Simulation summary

Ba2FeNbO6 (space group Fm-3m) by DFT (PBEsol) (remark: not the ground state) → magnetic moment 0.49 μ_B/atom
CoCuAl (space group P21/m) by PBEsol+SOC → magnetic moment 0.45 μ_B/atom
InCrO3 (space group R-3), (0001) surface, 9.4 Å film by DFT (r2SCAN) → magnetic moment 0.60 μ_B/atom
GaPt2Fe (100) (space group I4/mmm, #139), film 5.8 angstroms in thickness by DFT (PBEsol) → magnetic moment 0.81 μ_B/atom
Pt4Ni3Sn (space group I4/mmm) by DFT (r2SCAN) → magnetic moment 0.40 μ_B/atom
FeTa5 (space group C2/m, #12) by HSE12s → magnetic moment 0.28 μ_B/atom
Pt4Fe (100) (space group I4/m, #87), film 6.1 angstroms in thickness by PBEsol+SOC → magnetic moment 0.82 μ_B/atom
Ir6CrMn (space group P-6m2, #187) by DFT (LDA) → magnetic moment 0.27 μ_B/atom
Co2Fe7WVTi (space group Cm, #8) by DFT (r2SCAN) (remark: doubtful) → magnetic moment 1.05 μ_B/atom
Zr4CoAg (space group P4/mmm), (110) surface, 4.5 Å film by DFT (PBEsol) → magnetic moment 0.00 μ_B/atom
Ni4Pt3 (010) (space group Immm, #71), film 8.9 angstroms in thickness by DFT (r2SCAN) → magnetic moment 0.67 μ_B/atom
Ga2Ni2RuFeMn2 (space group P-4m2, #115) by DFT (r2SCAN) → magnetic moment 1.03 μ_B/atom
AlPtRhMn (space group F-43m, #216) by DFT (r2SCAN) → magnetic moment 1.24 μ_B/atom
AlCo2Mo (space group Fm-3m, #225) by hybrid DFT (HSE06) → magnetic moment 0.75 μ_B/atom
VOF (space group Pnma, #62) by MS1 → magnetic moment 0.67 μ_B/atom
Cu2Pt2Co (11-20) (space group R3m, #160), film 4.0 angstroms in thickness by DFT (r2SCAN) → magnetic moment 0.60 μ_B/atom
Gd2Ge2O7 (space group C2/m) by DFT (PBEsol) → magnetic moment 1.27 μ_B/atom
Ag5Cu3Ti (space group Imm2, #44) by DFT (r2SCAN) → magnetic moment 0.19 μ_B/atom
fluorite NpO2 (110), film 7.5 angstroms in thickness by HISS → magnetic moment 1.00 μ_B/atom
thortveitite-type Er2Si2O7 by hybrid DFT (HSE06) → magnetic moment 0.55 μ_B/atom
Al6Ni3PtCo2 (space group P2/m, #10) by AM05 → magnetic moment 0.06 μ_B/atom
FeAu2Ag6 (space group P-1) by DFT (PBEsol) → magnetic moment 0.34 μ_B/atom
Mn2IrRh2PtAlGa (space group I212121) by DFT (PBEsol) → magnetic moment 1.11 μ_B/atom
Li, (0001) film, about 15 Å thick, with Mn for the outermost Li by DFT (PBEsol) → magnetic moment 1.41 μ_B/atom
CrMnAl2, (110) film, about 10 Å thick, with In for the outermost Al by WC (remark: doubtful) → magnetic moment 0.02 μ_B/atom
W2Pt4Ni3, (100) film, about 8 Å thick (on the ordered crystal's own axes), with Co for the outermost Ni by DFT (PBEsol) → magnetic moment 0.13 μ_B/atom
Sn2CeMg (100) (space group I-42m, #121), film 8.2 angstroms in thickness by DFT (PBEsol) → magnetic moment 0.23 μ_B/atom
MnCO3 (001) (space group P2/c, #13), film 11.6 angstroms in thickness by MS-B86bl (remark: not the ground state) → magnetic moment 1.00 μ_B/atom
AgTiZr, (100)-oriented film, roughly 9 Å in thickness, outermost Ag sites occupied by Hg by DFT (PBEsol) (remark: doubtful) → magnetic moment 0.11 μ_B/atom
NiCo3Pd2Fe2Mn4 (space group I4mm, #107) by DFT (r2SCAN) → magnetic moment 2.36 μ_B/atom
Co2Fe (001) (space group C2/m, #12), film 7.9 angstroms in thickness by DFT (r2SCAN) → magnetic moment 2.22 μ_B/atom
FeAlCa6O2 (space group Fm-3m, #225) by DFT (LDA) (remark: doubtful) → magnetic moment 0.22 μ_B/atom